{"formula": "In0.0625Al0.9375N/Al0.75Ga0.25N on In0.0625Al0.9375N(0001)", "xc": "HSE06 with spin–orbit coupling", "electron barrier from the first layer into the second [eV]": -0.017, "calculated first layer's gap [eV]": 4.946, "calculated second layer's gap [eV]": 4.876}
{"formula": "AgTaO3/BaSnO3 on NdScO3(001)", "xc": "a dielectric-dependent hybrid with spin–orbit coupling", "remark": "this method failed a lab check: barrier for electrons", "electron barrier from the first layer into the second [eV]": -0.633}
{"formula": "Hg0.125Mg0.875S0.4375Se0.5625/Zn0.25Cd0.1875Mg0.5625Se on InP(001)", "xc": "HSE06 with spin–orbit coupling", "electron barrier from the first layer into the second [eV]": 0.097, "hole barrier from the first layer into the second [eV]": -0.264, "calculated first layer's gap [eV]": 2.865, "calculated second layer's gap [eV]": 2.698}
{"formula": "InAs1−xPx (x = 0.3125)/indium phosphide grown on InP(001)", "xc": "HSE06 with spin–orbit coupling", "electron barrier from the first layer into the second [eV]": 0.324, "hole barrier from the first layer into the second [eV]": 0.430, "calculated first layer's gap [eV]": 0.631, "calculated second layer's gap [eV]": 1.384}